Computed values

crystal; symmetry; case; functional; n-type DOS effective mass md* at the G₀W₀ level [m_0]
Ga2GeSe; P-4m2; -; G0W0 from r²SCAN, with spin-orbit coupling where it matters, at 300 K; 0.11
K8Bi3Ta5O24 (potassium bismuth tantalum oxide); R3; -; G0W0 from r²SCAN, with spin-orbit coupling where it matters, at 300 K; 1.12
rhombohedral tetraaluminium tricarbide; -; -; G0W0 from r²SCAN, with spin-orbit coupling where it matters, at 300 K; 0.90
2H-WSe2; P63/mmc; start: r²SCAN, carriers: electrons; G0W0 from r²SCAN, with spin-orbit coupling where it matters, at 300 K; 1.68
Hg2GeTe4; I-4; start: r²SCAN, carriers: electrons; G0W0 from r²SCAN, with spin-orbit coupling where it matters, at 300 K; 0.08
Li4CdP2 (lithium cadmium phosphide); Cc; -; G0W0 from r²SCAN, with spin-orbit coupling where it matters, at 300 K; 0.42
cinnabar mercury(II) telluride; P3121; start: r²SCAN, carriers: electrons; G0W0 from r²SCAN, with spin-orbit coupling where it matters, at 300 K; 0.30
YNb3S6 (yttrium niobium sulfide); P6322; start: r²SCAN, carriers: electrons; G0W0 from r²SCAN, with spin-orbit coupling where it matters, at 300 K; 1.35
Pd2HfS6 (palladium hafnium sulfide); P-3m1; -; G0W0 from r²SCAN, with spin-orbit coupling where it matters, at 300 K; 3.15
Nb2Se9 (niobium selenide); P-1; -; G0W0 from r²SCAN, with spin-orbit coupling where it matters, at 300 K; 2.62
PdZrS2 (palladium zirconium sulfide); P3m1; -; G0W0 from r²SCAN, with spin-orbit coupling where it matters, at 300 K; 2.51
InSiPS; P63mc; start: r²SCAN, carriers: electrons; G0W0 from r²SCAN, with spin-orbit coupling where it matters, at 300 K; 2.65
α-Zr2N2S; -; -; G0W0 from r²SCAN, with spin-orbit coupling where it matters, at 300 K; 0.67
NaNbS2; P63/mmc; -; G0W0 from r²SCAN, with spin-orbit coupling where it matters, at 300 K; 2.15
Ga2In2ZnAs4Te; P1; start: r²SCAN, carriers: electrons; G0W0 from r²SCAN, with spin-orbit coupling where it matters, at 300 K; 0.06
GaInZnGeAs4; I-4; start: r²SCAN, carriers: electrons; G0W0 from r²SCAN, with spin-orbit coupling where it matters, at 300 K; 0.05
NaSc2PS2; R-3m; -; G0W0 from r²SCAN, with spin-orbit coupling where it matters, at 300 K; 1.83
ZrSe2S; P21/m; -; G0W0 from r²SCAN, with spin-orbit coupling where it matters, at 300 K; 0.87